Computed values

Crystal & Space group & Case & Theory & Remark & Result & lab value \\
\hline
rutile-type ZrO2 & P42/mnm & neutral O vacancy, 24-atom cell & HSE06@PBE & - & calculated largest gap near E$_F$ 3.553 eV; calculated energy gap between occupied and unoccupied states 1.575 eV & ZrO2 (phase not stated): band gap = 5.8 eV (gate oxide) \\
Na4LiF5 & R-3m & - & PBE0@PBE & - & calculated largest gap near E$_F$ 9.439 eV; calculated energy gap between occupied and unoccupied states 9.439 eV & - \\
BaPbZr2O6 & Pmm2 & neutral O vacancy (6-fold site), 30-atom cell & HSE06@PBE & - & calculated largest gap near E$_F$ 3.700 eV; calculated energy gap between occupied and unoccupied states 0.162 eV & - \\
Y2Sc2InN5 & R-3m & - & r2SCAN & - & calculated largest gap near E$_F$ 0.965 eV; calculated energy gap between occupied and unoccupied states 0.965 eV & - \\
chalcopyrite silver gallium disulfide & I$\bar{4}$2d & - & HSE06@PBE & - & calculated largest gap near E$_F$ 2.028 eV; calculated energy gap between occupied and unoccupied states 2.028 eV & band gap = 2.64 eV (chalcopyrite) \\
tungsten(IV) sulfide & - & Te$_{\mathrm{S}}$ in a sheet, sublattice concentration 1/24 & HSE06 & - & calculated largest gap near E$_F$ 2.507 eV; calculated energy gap between occupied and unoccupied states 2.507 eV & - \\
GeSi$_3$O$_8$ & P2/m & Hf$_{\mathrm{Ge}}$, sublattice concentration 1/4 & HSE06@PBE & - & calculated largest gap near E$_F$ 5.475 eV; calculated energy gap between occupied and unoccupied states 5.475 eV & - \\
Li$_2$TaNbO$_6$ & R3 & neutral V$_{\mathrm{O}}$ (site 2 of 2), cell size N$_{atoms}$ = 40 & HSE06@PBE & - & calculated largest gap near E$_F$ 4.069 eV; calculated energy gap between occupied and unoccupied states 1.129 eV & - \\
Na$_4$MnFeCl$_8$ & P2/m & Pb$_{\mathrm{Na}}$ (7-fold site), 12.5% Pb doping & HSE06 & doubtful & calculated largest gap near E$_F$ 1.488 eV & - \\
ordered In₀.₅Ga₀.₅AlO₃ & R3, no. 146 & neutral Al on the In site (Al(In)), 40-atom cell & LDA & - & calculated largest gap near E$_F$ 2.870 eV; calculated energy gap between occupied and unoccupied states 2.870 eV & - \\
GaAl$_5$As$_6$ & Cm & Pb$_{\mathrm{Al}}$ (site 4 of 5), 6.67% Pb doping & PBE & - & calculated largest gap near E$_F$ 0.494 eV; calculated energy gap between occupied and unoccupied states 0.000 eV & - \\
BaMg$_2$Bi$_2$ & P$\bar{3}$m1 & Sb$_{\mathrm{Bi}}$, sublattice concentration 1/12 & HSE06@PBE & - & calculated largest gap near E$_F$ 1.172 eV; calculated energy gap between occupied and unoccupied states 1.172 eV & - \\
tungstia & Pm$\bar{3}$m & neutral V$_{\mathrm{O}}$, cell size N$_{atoms}$ = 32 & PBEsol & doubtful: the moment doesn't fit the electron count, so bands are partly filled on this k-mesh & calculated largest gap near E$_F$ 0.593 eV; calculated energy gap between occupied and unoccupied states 0.000 eV & WO3 (P21/c): band gap = 2.8 eV (n-type) \\
Al$_2$PAs & R3m & biaxially strained by +1.2% in the (0001) plane ({111} in cubic notation) & LDA & - & calculated largest gap near E$_F$ 1.440 eV; calculated energy gap between occupied and unoccupied states 1.440 eV & - \\
β-thorium chloride & - & - & LDA & - & calculated largest gap near E$_F$ 3.683 eV; calculated energy gap between occupied and unoccupied states 3.683 eV & - \\
GeSi2O6 & C2 & Al substituting for Si, 1 in 8 & WC & - & calculated largest gap near E$_F$ 4.593 eV; calculated energy gap between occupied and unoccupied states 0.000 eV & - \\
hexagonal gallium mononitride & - & neutral V$_{\mathrm{N}}$, cell size N$_{atoms}$ = 36 & PBE & - & calculated largest gap near E$_F$ 2.036 eV; calculated energy gap between occupied and unoccupied states 0.000 eV & undoped GaN (2H, P63mc): band gap = 3.44 eV (direct) \\
Sn$_4$Ge$_2$HfSiO$_{16}$ & Fmmm & neutral V$_{\mathrm{Sn}}$ (site 1 of 2), cell size N$_{atoms}$ = 24 & PBE & - & calculated largest gap near E$_F$ 1.753 eV; calculated energy gap between occupied and unoccupied states 0.000 eV & - \\
Bi$_3$SbSeTe$_5$ & - & nanosheet & HSE06@PBE & - & calculated largest gap near E$_F$ 1.253 eV; calculated energy gap between occupied and unoccupied states 1.253 eV & - \\
MgHgZn$_2$Te$_4$ & P$\bar{4}$m2 & - & PBE & - & calculated largest gap near E$_F$ 0.644 eV; calculated energy gap between occupied and unoccupied states 0.644 eV & - \\
rutile MnF2 & P42/mnm & neutral F vacancy, 24-atom cell & PBE0 & - & calculated largest gap near E$_F$ 2.185 eV; calculated energy gap between occupied and unoccupied states 2.078 eV; cell spin magnetic moment 1 Bohr magnetons; highest spin magnetic moment among all atomic sites 4.711 Bohr magnetons & undoped MnF2 (rutile, P42/mnm): band gap = 9.0 eV \\
CaZn$_2$As$_2$ & P$\bar{3}$m1 & - & PBE & - & calculated largest gap near E$_F$ 0.390 eV; calculated energy gap between occupied and unoccupied states 0.390 eV & - \\
chalcopyrite copper aluminum selenide & - & neutral Al$_{\mathrm{Cu}}$, cell size N$_{atoms}$ = 32 & r2SCAN & - & calculated largest gap near E$_F$ 1.143 eV; calculated energy gap between occupied and unoccupied states 0.000 eV & undoped CuAlSe2 (I-42d): band gap = 2.6 eV \\
calcite-type gallium orthoborate & - & - & TPSS & - & calculated largest gap near E$_F$ 4.405 eV; calculated energy gap between occupied and unoccupied states 4.405 eV & - \\